Computed values

We ran r2SCAN on Pd3Se2 in R32, rhombohedral and found that its bulk modulus B is 98 GPa.

When Hf5ZrZn6 in Cmmm, orthorhombic is calculated with r2SCAN, the enthalpy of formation is -0.25 eV/atom.

When Dy12TiSi11O41 in Cm, monoclinic is calculated with r2SCAN, the density ρ is 5.71 g/cc and the energy relative to competing phases is 33 meV/atom.

We ran r2SCAN on NiTlBi2 in Pnma, orthorhombic and found that its V/N is 27.5 Å³/atom.

We ran r2SCAN on a (1 -1 0) slab of Pa2U2Hf5P10 in P-1, triclinic and found that its surface energy is 1.26 J/m^2.

We ran r2SCAN on Fe5As4 in I4/m, tetragonal and found that its shear modulus μ is 52 GPa and its elastic modulus (E) is 131 GPa.

We ran r2SCAN on Sc2Se in Pnma, orthorhombic (remark: the magnetic order is undecided) and found that its net spin moment is 0.09 μB per atom.

We ran r2SCAN on BaEuWO5 in Pnma, orthorhombic (remark: the magnetic order is undecided) and found that its largest atomic magnetic moment is 6.66 μB, its magnetization is 0.72 T and its magnetic energy difference ΔE = E_other − E_FM (lowest-energy other order) is 2 meV per magnetic atom.

When LaAlO3 in I4/mcm, tetragonal is calculated with r2SCAN, the net spin moment is 0.00 μB per atom.

We ran r2SCAN+rVV10 on ThTe in I41md and found that its density ρ is 9.39 g/cc, its energy relative to competing phases is 64 meV/atom, its cohesive energy of the solid is 5.64 eV/atom and its electronic density of states at the Fermi level N(E_F) is 0.27 per eV per atom. In experiments on ThTe (CsCl type, Pm-3m), the density is 10.65 g/cm³ (X-ray density).

When CaCuP in P6_3/mmc, hexagonal is calculated with HSE06, the theoretical direct band gap is 1.35 eV.

We ran r2SCAN on GdBi11O12(CO3)(SO3)5 in P1, triclinic and found that its V/N is 14.1 Å³/atom.

We ran HSE06 on Cs2ZrO3 in Cmcm, orthorhombic and found that its theoretical band gap is 5.40 eV.

We ran r2SCAN+rVV10 on Hg32Be6RuSbSe40 in P2 and found that its density ρ is 7.68 g/cc, its energy relative to competing phases is 81 meV/atom, its cohesive energy of the solid is 2.34 eV/atom and its electronic density of states at the Fermi level N(E_F) is 0.05 per eV per atom.

We ran r2SCAN on CoNiGa2 in Fm-3m, cubic (no spin) and found that its enthalpy of formation is -0.22 eV/atom.

When NiMn7O16 in P2/m, monoclinic is calculated with r2SCAN, the largest atomic magnetic moment is 2.41 μB, the magnetization is 0.00 T and the magnetic energy difference ΔE = E_other − E_FM (lowest-energy other order) is -50 meV per magnetic atom.